- Hf2ZrNbO8 in Amm2, neutral Zr-on-Hf antisite, 24-atom cell: PW91 (remark: doubtful) density of states N(E) averaged over approximately EF ± 0.4 eV 0.304 states/eV per atom
- γ-TaNO, (001) surface plane, t_film = 6.4 Å: DFT (PBEsol) mean distance to the closest neighbouring atom 1.931 Å, film thickness measured between the outermost atomic centers 4.717 Å, smallest interatomic separation 1.870 Å
- InGaAl2As2Sb2 in Pm: DFT-LDA theoretical Eg 0.0 eV
- WMoS4 in Pm, sheet, 1 layer: optB88-vdW electron affinity 4.4 eV
- orthorhombic ordered MoSe0.5Te1.5 in #31, two-dimensional crystal, 1L nanosheet: hybrid DFT (HSE06) theoretical direct band gap 1.644 eV
- rhombohedral CaMgS2 in #166, (10-10) surface plane, t_film = 6.7 Å: DFT (r2SCAN) (remark: doubtful: it includes the strain energy of another functional's geometry) E_surf 1.0 J/m2
- chalcopyrite magnesium silicon phosphide, neutral missing P atom (VP), supercell size: 32 atoms: DFT (r2SCAN) total magnetic moment per cell 1 μ_B, maximum site-projected spin moment 0.124 μ_B
- orthorhombic ordered W0.5Mo0.5 in #65: DFT (PBE) density of states N(E) averaged over approximately EF ± 0.2 eV 0.525 states/eV per atom, avg. Fermi velocity vF 7.813 10⁵ m/s
- trigonal InAl2P3 in #156, (11-20) surface plane, t_film = 4.0 Å: DFT-LDA (remark: doubtful: it includes the strain energy of another functional's geometry) E_surf 0.8 J/m2
- InHF2 in P4/mmm, Zr substituting for In, 1 in 8: DFT (PBE) (remark: doubtful) ΔE_sub -4.2 eV
- orthorhombic ZrTa2Si6 in #21: DFT (PBE) ΘD (elastic) 555.0 K
- SnPtS4 in C2/m, sheet, 2 layers: PBE+D3(BJ) mean distance to the closest neighbouring atom 2.445 Å, out-of-plane distance between the outermost atoms 8.681 Å, mean interlayer distance 5.548 Å
- trigonal Pd2Si (palladium silicide) in #157, Al atom occupying a Si lattice site (AlSi) (site 2 of 2), substituted fraction x = 1/9: DFT (PBE) lattice parameter a 6.523 Å, lattice parameter c 3.553 Å, average distance from the dopant site to its 9 nearest neighbors 2.540 Å, change in average atomic volume 0.620 %
- Mg3CdO4 in Pm-3m: DFT (r2SCAN) atomic volume 11 Å3/atom
- hexagonal GaVC2 in #186: MACE-MPA-0 (machine-learned potential) bulk modulus B0 168 GPa
- chalcopyrite GaP0.5As0.5: PBE+D3 (remark: doubtful: it includes the strain energy of another functional's geometry) E_f -0.4 eV/atom